We ran r²SCAN on ZrNbHgC (space group P-3m1) and found that its plasma frequency is 3.85 eV, its rms Fermi velocity ⟨v_F²⟩^(1/2) is 5.30 ×10⁵ m/s, its bulk resistivity × electron mean free path is 18.2 ×10⁻¹⁶ Ω m², its ωp,min is 2.17 eV, its ωp,max is 4.46 eV and its best-axis ρλ is 13.7 ×10⁻¹⁶ Ω m².
When Ca2Cu2Sn (space group C2/c) is calculated with r²SCAN, the plasma frequency is 2.31 eV, the rms Fermi velocity ⟨v_F²⟩^(1/2) is 4.26 ×10⁵ m/s, the bulk resistivity × electron mean free path is 43.9 ×10⁻¹⁶ Ω m², the ωp,min is 1.71 eV, the ωp,max is 2.76 eV and the best-axis ρλ is 33.6 ×10⁻¹⁶ Ω m².
When B2 LiPd is calculated with r²SCAN, the plasma frequency is 7.16 eV, the rms Fermi velocity ⟨v_F²⟩^(1/2) is 9.55 ×10⁵ m/s and the bulk resistivity × electron mean free path is 10.3 ×10⁻¹⁶ Ω m².
We ran r²SCAN+rVV10 on SrCaIrZn (space group R3m) and found that its plasma frequency is 4.01 eV, its rms Fermi velocity ⟨v_F²⟩^(1/2) is 4.77 ×10⁵ m/s, its bulk resistivity × electron mean free path is 16.0 ×10⁻¹⁶ Ω m², its ωp,min is 4.00 eV, its ωp,max is 4.02 eV and its best-axis ρλ is 15.4 ×10⁻¹⁶ Ω m².